Simulation summary

r2SCAN on HSE06 geometries run on ordered Hf0.5Zr0.5O2 [Pc], substitutional Sc on the Hf site (ScHf), polar orthorhombic phase, Hf and Zr in alternate (001) planes, charge 0, spin 1/2, about C1 symmetry, nucleus: O with 1 Hf at 2.02 Å, 1 Zr at 2.12 Å and 1 Sc at 2.16 Å, 2.69 Å from the atom with the most spin (remark: a lower, rearranged state exists; in a test radical the isotropic part was over 25% off the all-electron value) finished: isotropic ¹⁷O hyperfine coupling a = -10.1 MHz, axial ¹⁷O hyperfine coupling b (A∥ = a + 2b) = -11.1 MHz
ωB97M-V/C-PCM//B3LYP-D4 run on Ga–N bond cleavage in GaCl2(H2O)-NHGa(OH)2(H2O) (a cluster model of GaN) by HF in aqueous solution, 3 additional explicit waters, etchant concentration 1 mol/L, via initial coordination of the entering group to the metal (remark: this method missed its lab check; the change with temperature is unreliable; the metal has fewer neighbors than in many solids, so may react far more easily than its film; the metal may hold too few waters; ωB97M-V's barriers on metals are below measured ones; forms with a further bridge, which can be much lower, were left out) finished: log10 of the Eyring rate per bond in s⁻¹ (80 °C, 1 mol/L of etchant) = 6.4
PBEsol on HSE06 geometries run on baddeleyite-type HfO2, Ca-Ti pair (CaHf–TiHf), charge -1, spin 1/2, about C1 symmetry, nucleus: Hf with 7 O at 2.02 to 2.28 Å, 2.15 Å from the atom with the most spin (remark: this charge is never the stable one; the isotropic part lacks core polarization) finished: isotropic ¹⁷⁷Hf hyperfine coupling a = -9.61 MHz, axial ¹⁷⁷Hf hyperfine coupling b (A∥ = a + 2b) = 1.00 MHz
HSE run on baddeleyite (ZrO2), substitutional Pd on the Zr site (PdZr), charge -1, spin 1/2, about C1 symmetry, nucleus: O with 3 Zr at 2.15 to 2.36 Å and 1 Pd at 2.19 Å, 2.19 Å from the atom with the most spin finished: isotropic ¹⁷O hyperfine coupling a = -12.4 MHz, axial ¹⁷O hyperfine coupling b (A∥ = a + 2b) = -2.72 MHz, quadrupole coupling eQVzz/h of ¹⁷O = -3.39 MHz, field-gradient asymmetry η = 0.19, net spin on the atom (in its Voronoi cell) = 0.013 electrons, net s spin on the atom (in its PAW sphere) = 0.001 electrons
r2SCAN+rVV10 run on layered hexagonal (held flat) Zn0.67Mg0.33O with Al on 12.5% of the cation sites and compensating vacancies on 6.25% of the cation sites, stress-free, one quasi-random Zn23Mg16Al6O48 cell (remark: not checked against measurements) finished: lattice constant a = 3.413 Å, lattice constant c = 4.256 Å
HSE run on monoclinic Ga2O3, Fe-Li pair (FeGa–LiGa), charge +1, spin 3, on the Ga site with 4 O at a mean 1.84 Å and the Ga site with 6 O at a mean 2.00 Å, about C1 symmetry, nucleus: O with 2 Ga at 1.90 to 2.02 Å and 1 Li at 1.95 Å, 4.61 Å from the atom with the most spin finished: net p spin on the atom (in its PAW sphere) = 0.674 electrons
TASK on r2SCAN geometries run on cubic BN (F-43m) with Si at 1.56% of the B positions and a dopant density of 1.3 × 10²¹ /cm³, periodically repeated neutral dopants, lattice constants fixed at the undoped r2SCAN values, no SOC (remark: the same calculation in HSE06 missed its lab check) finished: computed change in the band gap (undoped host with as many electrons in jellium) = -0.031 eV, optical effective mass (undoped host with as many electrons in jellium) = 0.396 m_e, unscreened plasma energy (undoped host with as many electrons in jellium) = 2.15 eV
r2SCAN-D4/SMD//B3LYP-D4 with no outer waters and a literature proton hydration energy run on [Cu(C6H15NO3)(H2O)]²⁺/[Cu(C6H15NO3)(H2O)]⁺ couple in aqueous solution, ligand, in any protonation state: triethanolamine (remark: the same calculation in ωB97M-V/SMD missed its lab check; the method's mean absolute error on like measurements is 0.26 V; a structure keeps a stray imaginary mode) finished: standard reduction potential vs SHE = -0.07 V
r²SCAN run on amorphous ternary oxide containing indium and gallium in a mole ratio of 1 to 2, Ga atom (bonded to 4 O at 1.80 to 1.92 Å), pristine structure from quench run 4 (remark: such values missed their lab check; a learned potential made the glass) finished: quadrupole coupling C_Q of ⁷¹Ga = -30.9 MHz, field-gradient asymmetry η = 0.88
BEEF-vdW on rescaled rev-vdW-DF2 geometries run on Rh(100) with one top-layer Rh atom replaced by Sc (remark: the same calculation in rev-vdW-DF2 missed its lab check on pure metals) finished: substitution energy (Sc taken from solid Sc, Rh returned to solid Rh) = -2.59 eV, segregation energy (from the like site 3.7 Å deep, negative if this site is favored) = -0.58 eV
HISS + transition-state theory with a kT/h prefactor run on nitrogen vacancy near the interface of (0001)-oriented GaN with Al2SiO5, 4.1 Å into the GaN from interface 1, the Ga face, (0001), of GaN against Al2SiO5, total charge +1, reaction: the N vacancy + H2 → 2 H on its cations (remark: one path at one site in one model; the H2 is bound to the site; more than one step, with one saddle converged; not checked against measurements) finished: log10 of the zero-point-corrected reverse rate per second (at 125 °C) = -12.8, log10 of the zero-point-corrected reverse rate per second (at 400 °C) = -2.0
rev-vdW-DF2 run on bare Ir(111), ordered monolayer of the carboxylic acid C12H24O3 (R-COOH → RCOO* + ½ H2, R = 11-hydroxyundecyl), 5.24 molecules per nm², 1 per cell (remark: not checked against measurements; a thicker slab probably binds a little more strongly) finished: reaction energy per molecule (from the uncoated surface and the gas, negative if favourable) = -1.61 eV, reaction energy per area (from the uncoated surface and the gas, negative if favourable) = -8.5 eV/nm²
r2SCAN on r2SCAN+rVV10 geometries run on hydroxylated MgO(111) substrate with 13.1 × 10¹⁴ bridging OH groups/cm², Cl atom (bonded to B; accepting 2 H bonds from O; one of 3 alike) of intact adsorbed BCl3, coverage = 1.09/nm2 (remark: a bond of the surface opens) finished: Bader charge of Cl (ground state) = -0.72 e, Bader charge of Cl (with the core hole, counting its charge) = 0.02 e, adsorbate's gain of Bader electrons with the core hole (which overstates the charge transfer) = 0.16, range of the initial-state Cl 2p3/2 shifts over the like atoms (highest less lowest) = 0.16 eV
r²SCAN run on zincblende Si0.5Ge0.5, Ga-H pair (Ga_Si–H_i), atomically ordered alloy, net magnetization 1 μB/cell (q = -1), 0 μB/cell (q = -2), metastable structure at q = -1 (remark: one charge is never the lowest (negative U); the pair isn't bound at some charges; depends on the cell's size; such barriers missed their lab check, and real ones can be far lower) finished: classical capture barrier from the configuration-coordinate curves (electron capture at charge -1) = 0.32 eV, Marcus capture barrier (electron capture at charge -1) = 0.61 eV, Marcus capture barrier (hole capture at charge -2) = 0.21 eV
r2SCAN+rVV10 run on amorphous SiO2 surface with F at an areal density of 4.1 atoms/nm², Hf atom (bonded to 4 N, and to O of the surface) of intact adsorbed Hf(NEt2)4, coverage = 0.69/nm2 (remark: one small patch, and a learned potential made the glass; the surface is metastable, as it has a lower form) finished: shortest bond length Hf-N = 2.02 Å, longest bond length Hf-N = 2.31 Å, bond length Hf-O (to the surface) = 2.31 Å, height above the adsorbate-free surface's top heavy atom = 1.7 Å
RPBE//rev-vdW-DF2 run on decomposition of chemisorbed or physisorbed AlH(CH3)Cl to surface-bound Al(CH3)Cl and H on Al/Ru-terminated RuAl(110) (remark: this method puts whole depositions too far uphill) finished: reaction energy (each species adsorbed separately) = 0.03 eV